{"formula": "gas-phase reaction GaH2(OEt) → GaH2 + OEt", "xc": "PBE0-D3(BJ)", "Ga-O internuclear distance to the outgoing ligand in the undissociated reactant [Å]": 1.776, "total bond order to the leaving ligand (Wiberg-Mayer analysis)": 0.90, "relaxed force constant of the bond that breaks [N/m]": 369, "total Bader charge of the departing ligand in the reactant complex [e]": -0.64, "non-ZPE-corrected dissociation energy to fragments in their unrelaxed geometries [kJ mol⁻¹]": 401}
{"formula": "gas-phase reaction Ga(dmae)3 → Ga(dmae)2 + dmae", "case": "dmae: 2-dimethylaminoethoxo", "xc": "PBE0-D3(BJ)", "Ga-O internuclear distance to the outgoing ligand in the undissociated reactant [Å]": 1.828, "Ga-N internuclear distance to the outgoing ligand in the undissociated reactant [Å]": 4.161, "total bond order to the leaving ligand (Wiberg-Mayer analysis)": 0.67, "relaxed force constant of the bond that breaks [N/m]": 277, "total Bader charge of the departing ligand in the reactant complex [e]": -0.71, "non-ZPE-corrected dissociation energy to fragments in their unrelaxed geometries [kJ mol⁻¹]": 430}
{"formula": "gas-phase reaction GaH2(OtBu) → GaH2 + OtBu", "xc": "PBE0-D3(BJ)", "Ga-O internuclear distance to the outgoing ligand in the undissociated reactant [Å]": 1.776, "total bond order to the leaving ligand (Wiberg-Mayer analysis)": 0.91, "relaxed force constant of the bond that breaks [N/m]": 367, "total Bader charge of the departing ligand in the reactant complex [e]": -0.64, "non-ZPE-corrected dissociation energy to fragments in their unrelaxed geometries [kJ mol⁻¹]": 401}
{"formula": "gas-phase reaction Ga(acac)3 → Ga(acac)2 + acac", "case": "acac: acetylacetonato", "xc": "PBE0-D3(BJ)", "Ga-O internuclear distance to the outgoing ligand in the undissociated reactant [Å]": 1.959, "total bond order to the leaving ligand (Wiberg-Mayer analysis)": 0.88, "total Bader charge of the departing ligand in the reactant complex [e]": -0.70, "non-ZPE-corrected dissociation energy to fragments in their unrelaxed geometries [kJ mol⁻¹]": 487}
{"formula": "the gas-phase reaction GaH2(OiPr) → GaH2 + OiPr", "xc": "PBE0-D3(BJ)", "Ga-O internuclear distance to the outgoing ligand in the undissociated reactant [Å]": 1.774, "total bond order to the leaving ligand (Wiberg-Mayer analysis)": 0.91, "relaxed force constant of the bond that breaks [N/m]": 377, "total Bader charge of the departing ligand in the reactant complex [e]": -0.64, "non-ZPE-corrected dissociation energy to fragments in their unrelaxed geometries [kJ mol⁻¹]": 404}
{"formula": "gas-phase reaction Ga(OMe)3 → Ga(OMe)2 + OMe", "xc": "PBE0-D3(BJ)", "Ga-O internuclear distance to the outgoing ligand in the undissociated reactant [Å]": 1.760, "total bond order to the leaving ligand (Wiberg-Mayer analysis)": 0.84, "relaxed force constant of the bond that breaks [N/m]": 395, "total Bader charge of the departing ligand in the reactant complex [e]": -0.63, "non-ZPE-corrected dissociation energy to fragments in their unrelaxed geometries [kJ mol⁻¹]": 366}
{"formula": "gas-phase reaction Ga(OH)2 → Ga(OH) + OH", "xc": "PBE0-D3(BJ)", "Ga-O internuclear distance to the outgoing ligand in the undissociated reactant [Å]": 1.790, "total bond order to the leaving ligand (Wiberg-Mayer analysis)": 0.94, "relaxed force constant of the bond that breaks [N/m]": 332, "total Bader charge of the departing ligand in the reactant complex [e]": -0.60, "non-ZPE-corrected dissociation energy to fragments in their unrelaxed geometries [kJ mol⁻¹]": 227}
{"formula": "gas-phase reaction GaMe2(acac) → GaMe2 + acac", "case": "acac: acetylacetonato", "xc": "PBE0-D3(BJ)", "Ga-O internuclear distance to the outgoing ligand in the undissociated reactant [Å]": 1.956, "total bond order to the leaving ligand (Wiberg-Mayer analysis)": 0.96, "total Bader charge of the departing ligand in the reactant complex [e]": -0.71, "non-ZPE-corrected dissociation energy to fragments in their unrelaxed geometries [kJ mol⁻¹]": 522}
{"formula": "gas-phase reaction Ga(acac) → Ga + acac", "case": "acac: acetylacetonato", "xc": "PBE0-D3(BJ)", "Ga-O internuclear distance to the outgoing ligand in the undissociated reactant [Å]": 2.034, "total bond order to the leaving ligand (Wiberg-Mayer analysis)": 1.01, "total Bader charge of the departing ligand in the reactant complex [e]": -0.74, "non-ZPE-corrected dissociation energy to fragments in their unrelaxed geometries [kJ mol⁻¹]": 482}
{"formula": "gas-phase reaction GaCl2(dmae) → GaCl2 + dmae", "case": "dmae: 2-dimethylaminoethoxo", "xc": "PBE0-D3(BJ)", "Ga-O internuclear distance to the outgoing ligand in the undissociated reactant [Å]": 1.810, "Ga-N internuclear distance to the outgoing ligand in the undissociated reactant [Å]": 2.077, "total bond order to the leaving ligand (Wiberg-Mayer analysis)": 1.13, "total Bader charge of the departing ligand in the reactant complex [e]": -0.50, "non-ZPE-corrected dissociation energy to fragments in their unrelaxed geometries [kJ mol⁻¹]": 488}
{"formula": "gas-phase reaction Ga(dmamp)3 → Ga(dmamp)2 + dmamp", "case": "dmamp: 1-dimethylamino-2-methyl-2-propoxo", "xc": "PBE0-D3(BJ)", "Ga-O internuclear distance to the outgoing ligand in the undissociated reactant [Å]": 1.821, "Ga-N internuclear distance to the outgoing ligand in the undissociated reactant [Å]": 4.373, "total bond order to the leaving ligand (Wiberg-Mayer analysis)": 0.71, "relaxed force constant of the bond that breaks [N/m]": 276, "total Bader charge of the departing ligand in the reactant complex [e]": -0.70, "non-ZPE-corrected dissociation energy to fragments in their unrelaxed geometries [kJ mol⁻¹]": 413}
{"formula": "gas-phase reaction GaEt3(OH2) → GaEt3 + H2O", "xc": "PBE0-D3(BJ)", "Ga-O internuclear distance to the outgoing ligand in the undissociated reactant [Å]": 2.265, "total bond order to the leaving ligand (Wiberg-Mayer analysis)": 0.26, "relaxed force constant of the bond that breaks [N/m]": 37, "total Bader charge of the departing ligand in the reactant complex [e]": 0.04, "non-ZPE-corrected dissociation energy to fragments in their unrelaxed geometries [kJ mol⁻¹]": 54}
{"formula": "gas-phase reaction Ga(OMe) → Ga + OMe", "xc": "PBE0-D3(BJ)", "Ga-O internuclear distance to the outgoing ligand in the undissociated reactant [Å]": 1.787, "total bond order to the leaving ligand (Wiberg-Mayer analysis)": 1.01, "relaxed force constant of the bond that breaks [N/m]": 275, "total Bader charge of the departing ligand in the reactant complex [e]": -0.69, "non-ZPE-corrected dissociation energy to fragments in their unrelaxed geometries [kJ mol⁻¹]": 396}
{"formula": "gas-phase reaction Ga(OiPr) → Ga + OiPr", "xc": "PBE0-D3(BJ)", "Ga-O internuclear distance to the outgoing ligand in the undissociated reactant [Å]": 1.789, "total bond order to the leaving ligand (Wiberg-Mayer analysis)": 1.02, "relaxed force constant of the bond that breaks [N/m]": 284, "total Bader charge of the departing ligand in the reactant complex [e]": -0.68, "non-ZPE-corrected dissociation energy to fragments in their unrelaxed geometries [kJ mol⁻¹]": 402}
{"formula": "gas-phase reaction Ga(OEt)3 → Ga(OEt)2 + OEt", "xc": "PBE0-D3(BJ)", "Ga-O internuclear distance to the outgoing ligand in the undissociated reactant [Å]": 1.766, "total bond order to the leaving ligand (Wiberg-Mayer analysis)": 0.85, "relaxed force constant of the bond that breaks [N/m]": 379, "total Bader charge of the departing ligand in the reactant complex [e]": -0.62, "non-ZPE-corrected dissociation energy to fragments in their unrelaxed geometries [kJ mol⁻¹]": 372}
{"formula": "gas-phase reaction GaMe2(OiPr) → GaMe2 + OiPr", "xc": "PBE0-D3(BJ)", "Ga-O internuclear distance to the outgoing ligand in the undissociated reactant [Å]": 1.792, "total bond order to the leaving ligand (Wiberg-Mayer analysis)": 0.85, "relaxed force constant of the bond that breaks [N/m]": 340, "total Bader charge of the departing ligand in the reactant complex [e]": -0.67, "non-ZPE-corrected dissociation energy to fragments in their unrelaxed geometries [kJ mol⁻¹]": 408}